First-principles data

When Pb2BiNbO6 (space group Amm2) is calculated with AM05 (remark: doubtful), the m$_{e}$* is 0.63 m_e.